Calculated properties

Formula	Symmetry	System	Theory	Result
Ca2PdNiZn	Imm2	+3% biaxial strain in the (001) plane	r²SCAN	maximum first-shell bond length around palladium 3.086 Å; out-of-plane strain normal to (001) -2.500 %
CeZrPd2Sb2	C2/m	ε_[11-20] = -3%, uniaxial	GGA-PBEsol	maximum first-shell bond length around palladium 2.972 Å; strain averaged over the two transverse directions 1.239 %
Pd2Cl5F3	Cm	-2.4% isotropic strain within the (001) plane	r²SCAN	maximum first-shell bond length around palladium 2.439 Å; out-of-plane strain normal to (001) 2.756 %
ZrPd3Au2	Cmmm	-	r²SCAN	maximum first-shell bond length around palladium 2.963 Å
SrPdO3	C2/m	+2% isotropic strain within the (010) plane	r²SCAN	maximum first-shell bond length around palladium 2.038 Å; out-of-plane strain normal to (010) -1.279 %
YPd	Cmcm	ε_[010] = -2.4%, uniaxial	r²SCAN	maximum first-shell bond length around palladium 3.027 Å; strain averaged over the two transverse directions 0.916 %
CoCuPd8	Cmmm	-	r²SCAN	maximum first-shell bond length around palladium 2.791 Å
PdGeS4	P2/m	external pressure of 4 GPa	r2SCAN+rVV10	maximum first-shell bond length around palladium 2.368 Å; dilatation ΔV/V -8.561 %